Computed values

We ran SevenNet-0 (machine-learned potential) on CeIrSi3 (I4mm) and found that its atomic volume is 17.6 A^3/atom. When ZnIn2SnO6 (R3) (-1.2% uniaxial deformation along [0001]) is calculated with MACE-MPA-0 (machine-learned potential), the atomic volume is 12.4 A^3/atom. We ran GFN1-xTB (tight binding) on InGaP2 (P3m1) (at 0.5 GPa) and found that its atomic volume is 23.9 A^3/atom. We ran DFT-r2SCAN on CdZn3Se4 (R3m) (-1.2% biaxial strain in the (11-20) plane) and found that its atomic volume is 23.8 A^3/atom.